Simulation summary

reactant complex of the gas-phase abstraction Cu(iPr-amd) + H → Cu(CH3CH(CH3)NC(CH3)NC(CH3)CH3) + H2, doublet; iPr-amd: N,N'-diisopropylacetamidinate | ωB97M-V//ωB97X-D3(BJ) (remark: not checked against measurements) | enthalpy minus the summed enthalpies of the isolated reactants, all at 298 K: -182.9 kJ/mol
pre-reaction complex of the gas-phase oxidative addition W(CO)5 + H2O → WH(OH)(CO)5, spin multiplicity 1 | r²SCAN-D4//ωB97X-D3(BJ) (remark: not checked against measurements) | enthalpy minus the summed enthalpies of the isolated reactants, all at 298 K: -89.4 kJ/mol
reactant complex of the gas-phase reaction Si(CH3)3(NHSi(CH3)3) + Si(NH2)(OSiH3)3 → Si(CH3)3(NHSi(OSiH3)3) + Si(CH3)3(NH2), singlet; second reactant: a molecular model of an amino group on oxide; surface modeled: silicon oxynitride | ωB97M-V//ωB97X-D3(BJ) (remark: not checked against measurements) | enthalpy minus the summed enthalpies of the isolated reactants, all at 298 K: -31.4 kJ/mol
reactant complex of the gas-phase reaction HfCpCl3 + HOSiH2OSiH2OH → Hf(OSiH2OSiH2OH)CpCl2 + HCl, singlet; second reactant: a molecular model of a pair of neighbouring silanols; surface modeled: silica | ωB97M-V//ωB97X-D3(BJ) (remark: not checked against measurements) | enthalpy minus the summed enthalpies of the isolated reactants, all at 298 K: -96.3 kJ/mol